Simulation summary

Zr-Ni-Al compound Zr2NiAl3 (R-3m, No. 166), (11-23) surface plane, NM calculation / GGA-PBEsol / surface formation energy: 2.0 J m-2
copper zinc tungsten oxide CuZnW2O8 (P1, No. 1) / the spin-polarised Bethe-Salpeter equation (on G0W0's levels from HSE06) / lowest d–d excitation energy from the Bethe–Salpeter equation: 1.12 eV
cesium ruthenate (Pnma, No. 62) / r²SCAN / atomic volume: 23 A^3/atom
Ca2Zn3SeS4 (I-4m2, No. 119) / HSE06 / atomic volume: 25 A^3/atom
Al2Te2Se (Cc, No. 9) / HSE06 / calculated minimum direct band gap: 3.07 eV
NdPd2Ag3 (Imm2) / r²SCAN (remark: 4f moments left out) / net spin moment: 0.0 μ_B/atom
niobium iridium germanide NbIrGe (Pnma, No. 62) / r²SCAN / bulk modulus B0: 242 GPa
ZnInAsTe (R3m, No. 160) / HSE06 with spin-orbit coupling where it matters, at 300 K / HSE06 hole DOS mass: 0.64 m0